compound  space group  functional  result
CsSrBiBr6  P312  r2SCAN+rVV10 shifted to the HSE06 gap  refractive index at long wavelengths 1.85; electronic permittivity 3.41; refractive index at 589 nm 1.91; birefringence at long wavelengths 0.002; birefringence at 589 nm 0.003; Abbe number 18
Rb3Mn2Br2Cl5  I4/mmm  r2SCAN+U+rVV10 shifted to the HSE06 gap  refractive index at long wavelengths 1.73; electronic permittivity 3.00; refractive index at 589 nm 1.76; birefringence at long wavelengths 0.010; birefringence at 589 nm 0.012; Abbe number 37
Na3PuCl8  P2  r2SCAN+rVV10 shifted to the HSE06 gap  refractive index at long wavelengths 1.71; electronic permittivity 2.94; refractive index at 589 nm 1.77; birefringence at long wavelengths 0.117; birefringence at 589 nm 0.168; onset of direct absorption at 1 per μm 2.62 eV
β-PtI2  P2_1/c  r2SCAN+rVV10 shifted to the HSE06 gap  refractive index at long wavelengths 2.97; electronic permittivity 8.82; refractive index at 589 nm 3.98; birefringence at long wavelengths 0.232; birefringence at 589 nm 1.080; onset of direct absorption at 1 per μm 2.06 eV
Li3LaY2Se6  C2/m  r2SCAN shifted to the HSE06 gap  refractive index at long wavelengths 2.45; electronic permittivity 5.98; refractive index at 589 nm 2.62; birefringence at long wavelengths 0.096; birefringence at 589 nm 0.125; onset of direct absorption at 1 per μm 3.38 eV
LiAlBr4  P-42c  r2SCAN+rVV10 shifted to the HSE06 gap  refractive index at long wavelengths 1.74; electronic permittivity 3.01; refractive index at 589 nm 1.76; birefringence at long wavelengths 0.002; birefringence at 589 nm 0.001; Abbe number 38
YTiSi2O7  C2  r2SCAN+U shifted to the HSE06 gap  refractive index at long wavelengths 1.77; electronic permittivity 3.13; refractive index at 589 nm 1.79; birefringence at long wavelengths 0.054; birefringence at 589 nm 0.057; Abbe number 46
Bi2GeO5  Cm  r2SCAN shifted to the HSE06 gap  refractive index at long wavelengths 2.10; electronic permittivity 4.41; refractive index at 589 nm 2.17; birefringence at long wavelengths 0.167; birefringence at 589 nm 0.184; Abbe number 20
KLi2SbCl6  R-3  r2SCAN+rVV10 shifted to the HSE06 gap  refractive index at long wavelengths 1.83; electronic permittivity 3.34; refractive index at 589 nm 1.89; birefringence at long wavelengths 0.045; birefringence at 589 nm 0.049; Abbe number 18
HfFeRuGe  F-43m  r2SCAN shifted to the HSE06 gap  refractive index at long wavelengths 4.53; electronic permittivity 20.5; refractive index at 589 nm 5.77; onset of direct absorption at 1 per μm 1.30 eV; calculated onset above band gap 0.03 eV; onset of direct absorption at 10 per μm 1.94 eV
Fe2GeS4  Pnma  r2SCAN shifted to the HSE06 gap  refractive index at long wavelengths 2.72; electronic permittivity 7.42; refractive index at 589 nm 3.07; birefringence at long wavelengths 0.146; birefringence at 589 nm 0.203; onset of direct absorption at 1 per μm 2.22 eV
C15H17NO4  P-1  r2SCAN+rVV10 shifted to the HSE06 gap  refractive index at long wavelengths 1.76; electronic permittivity 3.10; refractive index at 589 nm 1.81; birefringence at long wavelengths 0.231; birefringence at 589 nm 0.259; Abbe number 23